First-principles data

crystal	symmetry	theory	result
MgZnHgTe3	C2221	PBEsol	average electron effective mass 0.08 m₀
MgCdZn3O5	R3m	SevenNet-l3i5+D3(BJ) (machine-learned potential)	E_form -1.58 eV/atom